## Ruddlesden-Popper Sr2HfO4 in I4/mmm, Dy on Sr's site, in the growth that favours it most
r2SCAN with HSE06 band edges results
remark: The perfect crystal gains by a distortion that a defect or a carrier set off in another calculation, so it is probably unstable at 0 K, and these numbers are for the undistorted form
defect formation energy E^f for a mid-gap Fermi level: -0.69 eV

## bulk 2H-WS2, migration of the hydrogen interstitial, charge state -1
CCSD(T) embedded in RPA+ results
remark: r2SCAN's barrier changed by -0.10 eV from the smaller supercell to the larger, so it may not be converged in the cell's size; The program warned of gap_may_close; this method missed its lab check
migration energy within the (0 0 1) plane: 0.45 eV

## HfZrO4 in Pc, Mg on Hf's site next to Y on Zr's site, an ordered alloy
HSE results
remark: the host may rearrange around Mg_Hf–Y_Zr(+1); the host may rearrange around Mg_Hf(+1); a lower state of Mg_Hf(+1) may be missing
pairing energy (energy released on pairing) for Mg(Hf)^+ + Y(Zr)^0 → (Mg(Hf)–Y(Zr))^+: 0.78 eV

## ZnTe in F-43m, tantalum dopant on a zinc site (Ta(Zn))
HSE results
PL FWHM (300 K, hole capture, initial charge 0): 0.27 eV

## ScAlO3 perovskite in Pnma, Mg on Sc's site
r2SCAN with HSE06 band edges results
remark: further charges may be stable
unpaired electron count at charge 0: 1
unpaired electron count at charge -1: 0.00

## MnFeGe in P-3m1, dilute V solute
r²SCAN results
remark: it replaces Mn
solution energy E_sol at solute saturation: 0.10 eV
solute relaxation volume: -0.7 Å³ per solute atom
solute magnetic moment: -2.0 μB

## BaSi7N10 in Pc, sulfur dopant on a nitrogen site (S(N)), Wyckoff position 2a (0.22, 0.16, 0.34)
r2SCAN with HSE06 band edges results
remark: further charges may be stable
unpaired electron count at charge +1: 0.00
unpaired electron count at charge 0: 1
unpaired electron count at charge -1: 0.00

## La3CuSnSe7 in P63, Sn vacancy
HSE results
ε(+/2+) − Ev: 0.67 eV
Ec − ε(+/2+): 1.51 eV
ε(0/+) − Ev: 0.90 eV
Ec − ε(0/+): 1.28 eV
ε(2-/0) − Ev: 1.18 eV
Ec − ε(2-/0): 1.00 eV

## Zn4O(AsO4)2 in P21/c, Li on Zn's site, site 4e at 0.02 0.19 0.01, in the growth that favours it most
r2SCAN with HSE06 band edges results
remark: further charges may be stable
formation energy at the VBM for charge state -1: 3.06 eV

## CaTe2 in Pa-3, Br on Te's site
r2SCAN+rVV10 with HSE06 band edges results
emission FWHM at room temperature for electron capture in charge state 0: 0.33 eV

## Y4N2S3 in Pnnm, nitrogen antisite on the sulfur site (N(S)), Wyckoff position 2a (0, 0, 0)
r2SCAN with HSE06 band edges results
unpaired electron count at charge +3: 0.00
unpaired electron count at charge +2: 1
unpaired electron count at charge +1: 0.00
unpaired electron count at charge -1: 0.00

## θ-Al2O3, migration of the ruthenium interstitial, charge state +1, unpaired electrons: 1
RPA+ on HSE06's orbitals results
remark: this method missed its lab check
Em along [0 1 0]: 0.69 eV

## Gd2GeO5 (001) surface in Pnma, O-terminated, with Gd beneath, from the bulk band edges
r²SCAN results
electron affinity χ: 1.63 eV

## Sr2PdSb2 (001) surface in C2/m, Sb-terminated, with Sr beneath
r2SCAN+rVV10 results
E_surf: 0.73 J m-2

## BaAgTeF in P4/nmm, Te vacancy, in the growth that favours it most
r2SCAN+rVV10 with HSE06 band edges results
defect formation energy E^f for a mid-gap Fermi level: 1.86 eV

## Ba4Zr3TiO12 in I4mm
r²SCAN results
heat of formation: -3.54 eV per atom

## monoclinic HfO2, sulfur–tungsten defect pair (S(O)–W(Hf))
HSE results
remark: S_O–W_Hf(+8) may not be converged; the host may rearrange around S_O–W_Hf(+8); a level of S_O–W_Hf may be missing
M_tot (q = +8): 0 μB

## HgCd2S3 (100) surface in Cmc21, CdS-terminated, with HgS beneath, from the bulk band edges
HSE results
ionization potential (IP): 6.38 eV

## Heusler Co2TiGa (100) surface, terminated by half a plane of Co, with TiGa beneath
r²SCAN results
out-of-plane displacement of outer cobalt atoms (positive away from the slab centre): -0.14 Å

## zinc-blende GaAs, migration of the aluminum interstitial, charge state +3
r²SCAN results
migration barrier in all three dimensions: 0.92 eV

## BaGeSi3O9 in P-6c2, fluorine dopant on an oxygen site (F(O)), Wyckoff 12l, (x, y, z) = (0.1, 0.43, 0.11), allowed chemical potentials minimizing the defect's ΔHf
r2SCAN with HSE06 band edges results
formation energy at the VBM for charge state +1: -2.01 eV
formation energy at the VBM for charge state 0: 3.07 eV
formation energy at the VBM for charge state -1: 7.47 eV

## 4H-SiC, arsenic–oxygen defect pair (As(Si)–O(C))
HSE results
ε(2+/3+) − Ev: 0.09 eV
Ec − ε(2+/3+): 3.05 eV
ε(+/2+) − Ev: 0.62 eV
Ec − ε(+/2+): 2.52 eV

## MnAl2Si (10-10) surface in P63/mmc, terminated by half a plane of Si, with MnAl2 beneath
r²SCAN results
magnetic moment within the atomic spheres of the uppermost Mn atoms: 1.95 μB

## CaCu3Sn4O12 in Im-3
r²SCAN results
minimum Cu–O interatomic distance: 1.97 Å
minimum Sn–O interatomic distance: 2.06 Å
minimum Ca–O interatomic distance: 2.70 Å